r2SCAN meta-GGA predicts that BaCa<sub>4</sub>Cu<sub>2</sub>N<sub>4</sub> in P4/ncc, tetragonal has a u<sub>rms</sub>,∥c(Ba, 298 K) of 0.131 Å, a √⟨u_⊥c²⟩ of Ba at 298 K of 0.094 Å, a u<sub>rms</sub>,∥c(Ca, 298 K) of 0.083 Å, a √⟨u_⊥c²⟩ of Ca at 298 K of 0.088 Å, a u<sub>rms</sub>,∥c(Cu, 298 K) of 0.074 Å and a √⟨u_⊥c²⟩ of Cu at 298 K of 0.094 Å. r2SCAN+U gives BeCr<sub>2</sub>O<sub>4</sub> in Pnma, orthorhombic an RMS atomic displacement (Be, a axis, 298 K) of 0.071 Å, a root-mean-square displacement of beryllium atoms along b at 298 K of 0.071 Å, a u<sub>rms</sub>,∥c(Be, 298 K) of 0.059 Å, an RMS atomic displacement (Cr, a axis, 298 K) of 0.050 Å, a root-mean-square displacement of chromium atoms along b at 298 K of 0.051 Å and a u<sub>rms</sub>,∥c(Cr, 298 K) of 0.051 Å. r2SCAN meta-GGA gives orthorhombic Ca<sub>3</sub>AsN an RMS atomic displacement (Ca, a axis, 298 K) of 0.109 Å, a root-mean-square displacement of calcium atoms along b at 298 K of 0.109 Å, a u<sub>rms</sub>,∥c(Ca, 298 K) of 0.107 Å, an RMS atomic displacement (As, a axis, 298 K) of 0.105 Å, a root-mean-square displacement of arsenic atoms along b at 298 K of 0.098 Å and a u<sub>rms</sub>,∥c(As, 298 K) of 0.104 Å. r2SCAN+rVV10 predicts that SnTeSe4 in C2/m has an RMS atomic displacement (Sn, a axis, 298 K) of 0.140 Å, a root-mean-square displacement of tin atoms along b at 298 K of 0.096 Å, a u<sub>rms</sub>,∥c(Sn, 298 K) of 0.111 Å, an RMS atomic displacement (Te, a axis, 298 K) of 0.153 Å, a root-mean-square displacement of tellurium atoms along b at 298 K of 0.097 Å and a u<sub>rms</sub>,∥c(Te, 298 K) of 0.109 Å. r2SCAN+U gives Ca<sub>2</sub>HfMoO<sub>6</sub> in P2<sub>1</sub>/c, monoclinic an RMS atomic displacement (Mo, a axis, 298 K) of 0.053 Å, a root-mean-square displacement of molybdenum atoms along b at 298 K of 0.052 Å, a u<sub>rms</sub>,∥c(Mo, 298 K) of 0.053 Å, an RMS atomic displacement (O, a axis, 298 K) of 0.080 Å, a root-mean-square displacement of oxygen atoms along b at 298 K of 0.080 Å and a u<sub>rms</sub>,∥c(O, 298 K) of 0.082 Å. r2SCAN meta-GGA predicts that K<sub>2</sub>Mn<sub>3</sub>S<sub>4</sub> in P2/c, monoclinic has an RMS atomic displacement (K, a axis, 298 K) of 0.164 Å, a root-mean-square displacement of potassium atoms along b at 298 K of 0.177 Å, a u<sub>rms</sub>,∥c(K, 298 K) of 0.164 Å, an RMS atomic displacement (Mn, a axis, 298 K) of 0.120 Å, a root-mean-square displacement of manganese atoms along b at 298 K of 0.113 Å and a u<sub>rms</sub>,∥c(Mn, 298 K) of 0.114 Å. r2SCAN+rVV10 predicts that AgMn2InTe4 in I-42m has a u<sub>rms</sub>,∥c(Te, 298 K) of 0.136 Å and a √⟨u_⊥c²⟩ of Te at 298 K of 0.135 Å. r2SCAN meta-GGA predicts that BaSr<sub>2</sub>MgSi<sub>2</sub>O<sub>8</sub> in P-3m1, trigonal has a u<sub>rms</sub>,∥c(Ba, 298 K) of 0.066 Å, a √⟨u_⊥c²⟩ of Ba at 298 K of 0.106 Å, a u<sub>rms</sub>,∥c(Sr, 298 K) of 0.068 Å, a √⟨u_⊥c²⟩ of Sr at 298 K of 0.082 Å, a u<sub>rms</sub>,∥c(Mg, 298 K) of 0.072 Å and a √⟨u_⊥c²⟩ of Mg at 298 K of 0.069 Å. r2SCAN+U gives Ca2CoTiO6 in P21/c an RMS atomic displacement (Ca, a axis, 298 K) of 0.079 Å, a root-mean-square displacement of calcium atoms along b at 298 K of 0.082 Å, a u<sub>rms</sub>,∥c(Ca, 298 K) of 0.079 Å, an RMS atomic displacement (Co, a axis, 298 K) of 0.049 Å, a root-mean-square displacement of cobalt atoms along b at 298 K of 0.050 Å and a u<sub>rms</sub>,∥c(Co, 298 K) of 0.049 Å. r2SCAN+rVV10 predicts that PtSnS<sub>4</sub> in P2/m, monoclinic has an RMS atomic displacement (S, a axis, 298 K) of 0.082 Å, a root-mean-square displacement of sulfur atoms along b at 298 K of 0.081 Å and a u<sub>rms</sub>,∥c(S, 298 K) of 0.103 Å. r2SCAN+U gives Mn2Ge3O8 in C2/m an RMS atomic displacement (Mn, a axis, 298 K) of 0.073 Å, a root-mean-square displacement of manganese atoms along b at 298 K of 0.073 Å, a u<sub>rms</sub>,∥c(Mn, 298 K) of 0.078 Å, an RMS atomic displacement (Ge, a axis, 298 K) of 0.067 Å, a root-mean-square displacement of germanium atoms along b at 298 K of 0.057 Å and a u<sub>rms</sub>,∥c(Ge, 298 K) of 0.057 Å. r2SCAN+rVV10 gives BaGd<sub>2</sub>Se<sub>4</sub> in Pnma, orthorhombic an RMS atomic displacement (Ba, a axis, 298 K) of 0.103 Å, a root-mean-square displacement of barium atoms along b at 298 K of 0.092 Å, a u<sub>rms</sub>,∥c(Ba, 298 K) of 0.103 Å, an RMS atomic displacement (Gd, a axis, 298 K) of 0.099 Å, a root-mean-square displacement of gadolinium atoms along b at 298 K of 0.086 Å and a u<sub>rms</sub>,∥c(Gd, 298 K) of 0.092 Å.